[rev-vdW-DF2] O abstraction from N2O* forming N2* and O* on Ru(0001) functionalized with 2.5 acac per nm², 1.59 nm² cell, acac: acetylacetonate: N-O distance in the transition state (breaking bond) = 1.69 Å, magnitude of the transition state's imaginary frequency (rigid slab) = 418 cm-1, net Bader charge on the adsorbate in the transition state = -1.39 e, zero-point correction to the forward barrier = -0.04 eV